sillenite Bi₁₂GeO₂₀ was studied in r2SCAN, where its mean linear thermal expansion (1000 K) equals 17.1 ppm/K.